| formula | symmetry | case | functional | remark | mean electron mass [electron masses] | lab value |
|---|---|---|---|---|---|---|
| orthorhombic tridymite (silicon(IV) oxide) | C222_1, #20 | -2% (001) biaxial strain | DFT-PBE | - | 0.54 | SiO2 (amorphous): electron mass 0.5 m_e (film, tunnelling effective mass, thermally grown thin oxide, Fowler-Nordheim tunnelling) |
| Zn2CdS2Se | Imm2, #44 | - | DFT-PBEsol | - | 0.12 | - |
| ordered HfSn0.5Si0.5O4 | I-4m2, #119 | - | DFT-PBE | - | 0.55 | - |
| ordered Ge0.5Si0.5O2 | P2_1/c, #14 | [001] axis strained uniaxially by -1% | GLLB-SC | - | 0.39 | - |
| SnZrCa2O6 | P4/mmm, #123 | - | LDA (VWN) | - | 0.32 | - |
| NbBiLi2O6 | R3, #146 | - | DFT-PBEsol | - | 0.77 | - |
| zirconium(IV) fluoride (ZrF4) | P2/c, #13 | - | rev-vdW-DF2 | doubtful: it relaxed to a cell whose proportions differ from the given one's by over 8% | 3.42 | - |
| ordered MgGa0.5Al1.5O4 | Cm, #8 | [010] axis strained uniaxially by +0.75% | PBEsol+D3 | - | 0.34 | - |
| Ti2ZrBa3O9 | Pmm2, #25 | - | RPBE | - | 0.77 | - |
| Zn3SSeTe | P3m1, #156 | -1.5% (0001) biaxial strain | DFT-PBE | doubtful: the gap is so narrow that the bands may be inverted | 0.09 | - |
| ordered YAl2.5Ga0.5N4 | P4/mmm, #123 | lattice parameters set to Y2Sc5GaN8 values | DFT-PBEsol | - | 0.12 | - |
| caesium hexafluorohafnate (Cs2HfF6) | Fm-3m, #225 | at 5 GPa | DFT-PBE | - | 5.44 | - |
| HfSSe | R3m, #160 | [1-100] axis strained uniaxially by +1% | DFT-PBE | - | 0.28 | - |
| ordered GeS0.25Se0.625Te0.125 | Pm, #6 | [100] axis strained uniaxially by -1% | rev-vdW-DF2 | - | 0.27 | - |
| Al6AsP2Sb3 | Cm, #8 | [001] axis strained uniaxially by +0.8% | DFT-PBE | - | 0.12 | - |
| germanous oxide (GeO) | P4/nmm, #129 | - | rev-vdW-DF2 | - | 0.34 | - |